formula	space group	case	functional	result	observed
ReMo₃Se₈ (rhenium molybdenum selenide)	Imm2	-	r2SCAN+rVV10	calculated density 7.402 g/cm³; ⟨dNN⟩ 2.519 angstrom; a-axis lattice constant 3.291 angstrom; length of lattice vector b 26.25 angstrom; lattice parameter c 5.745 angstrom; average Re-site bond length (6 nearest neighbors) 2.517 angstrom	-
Fe₃AsO₇	R3m	-	PBE	calculated density 4.189 g/cm³; ⟨dNN⟩ 1.830 angstrom; a-axis lattice constant 8.262 angstrom; lattice parameter c 7.130 angstrom; average As-site bond length (4 nearest neighbors) 1.714 angstrom	-
YInNi2O6	R3	-	PBEsol	calculated density 6.696 g/cm³; ⟨dNN⟩ 1.970 angstrom; a-axis lattice constant 5.270 angstrom; lattice parameter c 12.90 angstrom; average Y-site bond length (6 nearest neighbors) 2.306 angstrom	-
TiSi3Ge4	P-43m	-	PBEsol	calculated density 3.913 g/cm³; ⟨dNN⟩ 2.433 angstrom; a-axis lattice constant 5.639 angstrom; average Ti-site bond length (4 nearest neighbors) 2.499 angstrom	-
Zn3Ge3P4I4	Imm2	-	PBE	calculated density 4.640 g/cm³; ⟨dNN⟩ 2.583 angstrom; a-axis lattice constant 7.861 angstrom; length of lattice vector b 8.026 angstrom; lattice parameter c 11.86 angstrom; average distance from the I site to its first coordination shell 3.047 angstrom	-
Ga3As2Sb	I-4m2	-	r2SCAN	calculated density 5.383 g/cm³; ⟨dNN⟩ 2.503 angstrom; a-axis lattice constant 4.130 angstrom; lattice parameter c 17.39 angstrom; average Ga-site bond length (4 nearest neighbors) 2.524 angstrom	-
AgAu2	I4/mmm	-	PBEsol	calculated density 16.32 g/cm³; ⟨dNN⟩ 2.876 angstrom; a-axis lattice constant 2.886 angstrom; lattice parameter c 12.27 angstrom; average Au-site bond length (12 nearest neighbors) 2.892 angstrom	-
TaC (tantalum carbide)	R3m	-	PBEsol	calculated density 11.68 g/cm³; ⟨dNN⟩ 2.068 angstrom; a-axis lattice constant 3.407 angstrom; lattice parameter c 90.08 angstrom; average Ta-site bond length (4 nearest neighbors) 2.074 angstrom	TaC (Fm-3m): density 14.48 g/cm³ (theoretical density)
ordered In₀.₅Ga₀.₅Se	P6̄m2	-	PBE+D3(BJ)	calculated density 5.279 g/cm³; ⟨dNN⟩ 2.557 angstrom; a-axis lattice constant 3.896 angstrom; lattice parameter c 16.39 angstrom; average Se-site bond length (3 nearest neighbors) 2.572 angstrom	-
BaInAs	P3m1	-	PBEsol	calculated density 5.668 g/cm³; ⟨dNN⟩ 2.964 angstrom; a-axis lattice constant 4.462 angstrom; lattice parameter c 5.558 angstrom; average Ba-site bond length (6 nearest neighbors) 3.386 angstrom	-
DyNi₂Si₂ (dysprosium nickel silicide)	I4/mmm	-	PBEsol	calculated density 7.697 g/cm³; ⟨dNN⟩ 2.427 angstrom; a-axis lattice constant 3.925 angstrom; lattice parameter c 9.410 angstrom; average Ni-site bond length (4 nearest neighbors) 2.278 angstrom	-
Al₂NP	P6̄m2	-	PBE+D3(BJ)	calculated density 2.136 g/cm³; ⟨dNN⟩ 2.080 angstrom; a-axis lattice constant 3.604 angstrom; lattice parameter c 6.840 angstrom; average Al-site bond length (3 nearest neighbors) 2.080 angstrom	-
Pt-Hg-Ga compound Pt₃Hg₃Ga₂	Pm	-	PBE	calculated density 13.14 g/cm³; ⟨dNN⟩ 2.650 angstrom; a-axis lattice constant 5.087 angstrom; length of lattice vector b 4.024 angstrom; lattice parameter c 8.238 angstrom; β (conventional cell) 96.24 deg	-
Ba2PbTi3O9	P4/mmm	-	PBE	calculated density 6.608 g/cm³; ⟨dNN⟩ 2.163 angstrom; a-axis lattice constant 4.011 angstrom; lattice parameter c 12.02 angstrom; average Ti-site bond length (6 nearest neighbors) 2.005 angstrom	-
GaSe (gallium selenide)	I4/mcm	-	r2SCAN	calculated density 5.192 g/cm³; ⟨dNN⟩ 2.605 angstrom; a-axis lattice constant 7.792 angstrom; lattice parameter c 6.266 angstrom; average distance from the Ga site to its first coordination shell 3.024 angstrom	GaSe (phase not stated): density 5 g/cm³
TiAl	P-6m2	-	PBE	calculated density 3.717 g/cm³; ⟨dNN⟩ 2.855 angstrom; a-axis lattice constant 2.886 angstrom; lattice parameter c 4.635 angstrom; smallest separation between any aluminum atom and another atom 2.855 angstrom	TiAl (P4/mmm): density 3.91 g/cm³
Mg2AsI	R3m	-	PBE+D3(BJ)	calculated density 3.393 g/cm³; ⟨dNN⟩ 2.602 angstrom; a-axis lattice constant 4.405 angstrom; lattice parameter c 21.89 angstrom; average I-site bond length (3 nearest neighbors) 2.929 angstrom	-
ordered Mg₀.₅Cd₀.₅Al₂O₄	F4̄3m	+1.5% (001) biaxial strain	PBE	calculated density 4.229 g/cm³; ⟨dNN⟩ 1.950 angstrom; shortest bond length from Cd to its first coordination sphere 2.105 angstrom; maximum distance from Cd to its first-shell neighbors 2.105 angstrom; (001) out-of-plane strain -1.833 %	-
HgGaSSe	P3m1	-	PBE+D3(BJ)	calculated density 5.952 g/cm³; ⟨dNN⟩ 2.496 angstrom; a-axis lattice constant 4.101 angstrom; lattice parameter c 14.61 angstrom; average distance from the Hg site to its first coordination shell 2.563 angstrom	-
LaYAl₂O₆ (lanthanum yttrium aluminum oxide)	I4̄2m	-	PBE	calculated density 5.838 g/cm³; ⟨dNN⟩ 2.012 angstrom; a-axis lattice constant 5.317 angstrom; lattice parameter c 7.601 angstrom; average Y-site bond length (4 nearest neighbors) 2.350 angstrom	-
CsPbBr3	Amm2	-	PBE	calculated density 4.582 g/cm³; ⟨dNN⟩ 3.176 angstrom; a-axis lattice constant 6.087 angstrom; length of lattice vector b 11.75 angstrom; lattice parameter c 11.75 angstrom; smallest separation between any lead atom and another atom 3.024 angstrom	CsPbBr3 (orthorhombic, Pnma): density 4.86 g/cm³
TiC (titanium carbide)	P3m1	4.5 GPa	PBE	calculated density 4.473 g/cm³; ⟨dNN⟩ 2.039 angstrom; average Ti-site bond length (4 nearest neighbors) 2.090 angstrom	TiC (Fm-3m) at ambient pressure: density 4.9 g/cm³ (whisker)
hcp cadmium	-	-	PBE	calculated density 8.251 g/cm³; a-axis lattice constant 3.073 angstrom; average Cd-site bond length (12 nearest neighbors) 3.180 angstrom	density 8.65 g/cm³ (hexagonal, 298 K), a = 2.98, c = 5.62 Å (hcp, 298 K)
W-Nb compound W₅Nb	Cmmm	-	PBE	calculated density 17.08 g/cm³; ⟨dNN⟩ 2.750 angstrom; a-axis lattice constant 3.196 angstrom; length of lattice vector b 4.522 angstrom; lattice parameter c 13.62 angstrom; average Nb-site bond length (8 nearest neighbors) 2.798 angstrom	-
NbTa₂C₃ (niobium tantalum carbide)	P3̄m1	-	r2SCAN	calculated density 12.14 g/cm³; ⟨dNN⟩ 2.229 angstrom; a-axis lattice constant 3.160 angstrom; lattice parameter c 15.52 angstrom; average Nb-site bond length (6 nearest neighbors) 2.250 angstrom	-
ZnCdAl4O8	F-43m	-	r2SCAN	calculated density 4.905 g/cm³; ⟨dNN⟩ 1.936 angstrom; a-axis lattice constant 8.243 angstrom; average Al-site bond length (6 nearest neighbors) 1.928 angstrom	-
Ti2CH	R-3m	-	PBEsol	calculated density 4.649 g/cm³; ⟨dNN⟩ 2.113 angstrom; a-axis lattice constant 3.074 angstrom; lattice parameter c 14.24 angstrom; average Ti-site bond length (6 nearest neighbors) 2.136 angstrom	-
Hg6SeTe5	P3m1	-	PBEsol	calculated density 7.911 g/cm³; ⟨dNN⟩ 2.779 angstrom; a-axis lattice constant 4.565 angstrom; average Hg-site bond length (4 nearest neighbors) 2.795 angstrom	-
EuPtAlGe₂ (europium platinum aluminum germanide)	Imm2	-	PBEsol	calculated density 8.905 g/cm³; ⟨dNN⟩ 2.586 angstrom; a-axis lattice constant 4.237 angstrom; length of lattice vector b 4.385 angstrom; lattice parameter c 10.42 angstrom; average distance from the Ge site to its first coordination shell 2.608 angstrom	-
CdPbO₂ (cadmium lead oxide)	P4mm	-	rVV10	calculated density 7.867 g/cm³; ⟨dNN⟩ 2.311 angstrom; a-axis lattice constant 4.291 angstrom; lattice parameter c 12.09 angstrom; average Pb-site bond length (4 nearest neighbors) 2.418 angstrom	-
GaNbS₂Se₂	P2/m	-	PBE+D3(BJ)	calculated density 5.068 g/cm³; ⟨dNN⟩ 2.482 angstrom; a-axis lattice constant 5.680 angstrom; length of lattice vector b 3.477 angstrom; lattice parameter c 6.390 angstrom; β (conventional cell) 92.77 deg	-
Cd₇S₂Se₅	Immm	-	PBE	calculated density 6.452 g/cm³; ⟨dNN⟩ 2.804 angstrom; a-axis lattice constant 4.006 angstrom; length of lattice vector b 5.687 angstrom; lattice parameter c 28.15 angstrom; average Cd-site bond length (6 nearest neighbors) 2.841 angstrom	-